NbWSi4 (C2/m), (100) surface, 16.0 Å film by PET-OMAD-S (machine-learned potential) => surface energy 2.14 J/m²
HgZn4Se3Te2 (R3m) by PET-OMAD-S (machine-learned potential) => atomic volume 25.7 Å3/atom
In2SSe (Cm) by PET-MAD-S 1.6+D3(BJ) (machine-learned potential) => maximum zone-centre phonon frequency ω_max of the modelled cell 296.8 cm^-1
CsTlSnF6 (P3m1) by PBE+SOC (remark: doubtful: it includes the strain energy of another functional's geometry) => E_form -2.54 eV atom⁻¹
In2GaTe2Se (P3m1), (11-20) surface, 6.3 Å film by r²SCAN => E_vac − EF 4.63 eV
(001)-oriented MnP-type iridium monosilicide surface, 9.4 Å film by GGA-PBE => density of states N(E) averaged over approximately EF ± 0.2 eV 0.514 states/eV per atom
PtNi6 (C2/m), (100) surface, 10.0 Å film by MEAM (force field) => surface energy 1.75 J/m²
VNiSi (F-43m) by GGA-PBE => density of states N(E) averaged over approximately EF ± 0.2 eV 1.294 states/eV per atom, average vF 1.387 10⁵ m/s, spin polarization near the Fermi level 84.16 %, maximum local spin moment 0.856 μ_B
(010)-oriented La2NiSnO6 surface (P21/c), 5.8 Å film by GGA-PBE => total magnetic moment per atom 0.20 μB per atom
Ag3Cd (Pnnm), (100) surface, 7.5 Å film by GGA-PBEsol => average distance from each atom to its closest neighbor 2.845 Å, geometric slab thickness excluding atomic radii 6.143 Å, shortest interatomic distance d_min 2.825 Å
(100)-oriented Cu3Al surface (Pmmn), 4.2 Å film by GGA-PBEsol => E_vac − EF 4.71 eV
SbI3Cl8 (P-1), Se substituting for I (next to 2 I), 8.33% Se by PBE+D3(BJ) => total magnetization of the cell 1 μ_B, maximum local spin moment 0.174 μ_B
(111)-oriented L12 Pd3Fe surface, 4.4 Å film by GGA-PBEsol => total magnetic moment per atom 1.04 μB per atom
A-type scandium sesquioxide by GGA-PBEsol => lattice parameter along the a axis 3.355 Å, lattice constant c 5.544 Å, calculated density 4.238 g/cm³, average distance from each atom to its closest neighbor 2.092 Å, shortest interatomic distance d_min 2.020 Å [experimental value: Sc2O3 (cubic, Ia-3): density 3.864 g/cm³ (298 K)]
GeSiO4 (Pc), H_i[0], 24-atom cell, from the pure elements by PBE+D3(BJ) (remark: doubtful: it includes the strain energy of another functional's geometry) => E_form 1.55 eV
Si4Ge3C (P-43m), Bi_Ge, 1 in 24 by LDA => density of states N(E) averaged over approximately EF ± 0.4 eV 0.122 states/eV per atom